DFT results

- Ga4P3Sb [Cm], (010) slab, 7.9 Å film: HISS+SOC theoretical direct band gap 2.258 eV
- RhCsSe2 [P-3m1]: r2SCAN cell parameter a 3.883 Å, unit-cell edge length c 7.902 Å
- Zr2Sc2O7 [C2/m]: HSE06 V/N 15 A^3/atom
- Sc4GaC2Bi [P-6m2], neutral scandium vacancy (site 1 of 2), 32-atom cell, from the pure elements: WC (remark: doubtful: it includes the strain energy of another functional's geometry) E_f 4.9 eV
- AlAuLa [Imm2], (100) slab, 4.6 Å film: HSE12s electron work function 3.3 eV
- In2Ga2S3Se3 [C2], (100) surface, 9.5 Å film: PBEsol mean NN distance 2.443 Å, film thickness (nucleus to nucleus) 7.933 Å, shortest nearest-neighbor distance 2.313 Å
- fluorite CaF2, (311) slab, 8.2 Å film: PBEsol conduction band minimum below the vacuum level 1.4 eV
- TaLaN2O [Pmc21], (010) slab, 11.3 Å film: PBEsol ionization energy 5.0 eV